First-principles data

Calculations on V$_5$Al$_3$O$_{12}$ (P1) with r²SCAN+U yield a ρ$_{calc}$ of 4.59 g/cm^3 and a decomposition energy (negative if stable) of 37 meV per atom. With DFT (r2SCAN), we obtain for BiThTe (P4/nmm) a total magnetic moment per atom of 0.0 Bohr magnetons per atom. Calculations on lead sulphide (I4$_1$/amd) with hybrid DFT (HSE06) yield a calculated E$_g$ of 1.7 eV. Measurements on PbS (phase not stated) find a band gap of 0.41 eV (bulk crystal). Calculations on Mn$_3$As$_2$ (Pmc2$_1$) with DFT (r2SCAN) yield an E$_f$ of -0.4 eV/atom.